Computed values

| Crystal | Symmetry | Case | Method | Surface energy [J/m²] |
|---|---|---|---|---|
| Mg18Zn8MnO27 | R-3m | (01-12)-oriented surface | r2SCAN meta-GGA | 1.01 |
| La2Rh4In3 | Cmce | (101)-oriented surface | r2SCAN meta-GGA | 1.19 |